At the DFT-LDA level, a (010)-oriented surface of niobium molybdenum arsenide NbMoAs₂ [P2₁/m, No. 11] (d_slab = 5.2 Å) shows a work function of 4.7 eV.
At the DFT-LDA level, a (110)-oriented surface of Nb₂TaCN₂ [I4mm, No. 107] (d_slab = 4.4 Å) shows a work function of 3.8 eV.
At the r²SCAN+rVV10 level, a (010)-oriented surface of Ti-W compound TiW [Cmmm, No. 65] (d_slab = 11.3 Å) shows a work function of 4.9 eV.
According to DFT (PBEsol), a (010)-oriented surface of Au-Cu-Sn compound AuCuSn₂ [Imm2, No. 44] (d_slab = 15.7 Å) has a work function of 4.5 eV.
According to DFT (r2SCAN), a (100)-oriented surface of marcasite-type OsSb₂ (d_slab = 11.9 Å) has a work function of 4.6 eV.
At the DFT-LDA level, a (110)-oriented surface of Co-Al compound CoAl₇ [P2/m, No. 10] (d_slab = 4.8 Å) shows a work function of 4.2 eV.
At the DFT (r2SCAN) level, a (100)-oriented surface of lanthanum nickel phosphide LaNi₂P₂ [I4/mmm, No. 139] (d_slab = 4.0 Å) shows a work function of 3.4 eV.
According to DFT (PBEsol), a (110)-oriented surface of Mn-Zn compound MnZn [Pm3̄m, No. 221] (d_slab = 4.2 Å) has a work function of 4.5 eV.
At the AM05 level, a sheet of Hf2SeSTe2 shows a work function of 4.7 eV.
According to DFT (PBEsol), a (001)-oriented surface of zirconium silicide ZrSi₂ [Cmcm, No. 63] (d_slab = 5.5 Å) has a work function of 4.3 eV. Experimentally, ZrSi2 (Cmcm) has a work function of 3.9 eV (approximate mid-value of reported values).
At the DFT (r2SCAN) level, the (001) surface of Ti2NbN3 [I4/mmm] (12.8 Å film) shows a work function of 3.1 eV.
According to DFT (PBEsol), a neutral vacancy on the N sublattice (VN) in a sheet of ZrNCl (24-atom simulation cell) (remark: doubtful) has a work function of 4.5 eV.
At the DFT (PBEsol) level, a (111) film of Co (about 8 Å thick) shows a work function of 5.1 eV.
At the revPBE level, a (0001) film of Mg3Sn (about 10 Å thick, with In for the outermost Mg) shows a work function of 3.8 eV.
At the rev-vdW-DF2 level, a (010)-oriented surface of ordered PtSi₀.₅Ge₀.₅ [Pmc2₁, No. 26] (d_slab = 6.1 Å) shows a work function of 4.8 eV.
At the DFT (PBEsol) level, a (101̄0)-oriented surface of titanium indium nitride Ti₂InN₃ [P3̄m1, No. 164] (d_slab = 10.6 Å) shows a work function of 3.7 eV.